Simulation summary

Formula  Space group  Case  Functional  Result
WTeO6  R32  -  r²SCAN  density 6.97 g/cm³; energy above competing phases 18 meV/atom; cohesive energy 5.01 eV/atom
tetragonal MnU2O6  #136  -  r2SCAN+U  density 8.17 g/cm³; energy above competing phases -41 meV/atom
HgTiO3  R-3c  -  LDA  magnetic moment 0.0 μB per atom
tetragonal Sr2AuH6  #139  -  PBEsol  formation energy -0.5 eV per atom
trigonal SrCaZn4N4  #164  -  r²SCAN  formation energy -0.5 eV per atom
triclinic Sr2B6O11  #1  -  PBE  calculated least direct gap 4.97 eV
CaCuAs  P63/mmc  -  r²SCAN  density 4.98 g/cm³; energy above competing phases -87 meV/atom; cohesive energy 3.90 eV/atom
tetragonal NbOs2Ir  #123  (101) surface plane  r²SCAN  work function 4.5 eV
tetragonal LiYBiSb  #129  no spin  r²SCAN  bulk modulus 50 GPa
orthorhombic UPtGe  #44  -  r²SCAN  formation energy -0.9 eV per atom
rhombohedral Co3Sb4O6F6  #146  -  r2SCAN+U  density 5.31 g/cm³; energy above competing phases -7 meV/atom
rhombohedral InSnTe  #166  -  HSE06  calculated band gap 0.3 eV
cubic Mg3Mn2Zn3  #224  -  r²SCAN  formation energy 0.0 eV per atom
orthorhombic CuZn2AlTe4  #31  -  r²SCAN  formation energy -0.5 eV per atom
BaAgAs  P63/mmc  -  HSE06  calculated band gap 0.6 eV
BaYMn2O6  C2/m  -  r²SCAN  density 6.24 g/cm³; energy above competing phases 57 meV/atom; cohesive energy 5.74 eV/atom; states at Fermi level 0.13 per eV per atom